Simulation summary

sodium tellurate(IV) (Pma2, no. 28), (100) surface plane, slab thickness = 21.2 Å; r2SCAN meta-GGA (remark: doubtful); minimum distance between any two atoms 1.884 angstrom
titanium monosilicide (P63/mmc, no. 194); DFT (PBEsol); E_f -0.41 eV atom⁻¹ [expt.: TiSi (Pnma): formation enthalpy = -159 kJ/mol]